Computed values

formula & symmetry & theory & calculated bandgap [eV] \\
\hline
tetragonal ordered HgSe$_{0.4}$Te$_{0.6}$ & I$\bar{4}$m2 & PBE0 & 0.44 \\